Calculated properties

1. gas-phase reaction ZrCl3(SH) → ZrCl3 + SH: PBE0-D3(BJ) Zr-S distance to the leaving ligand in the reactant 2.412 Å, total Wiberg-Mayer bond order to the leaving ligand 1.12, relaxed force constant of the bond that breaks 206 N/m, Bader charge on the leaving ligand in the reactant -0.50 e, electronic dissociation energy to unrelaxed fragments 385 kJ/mol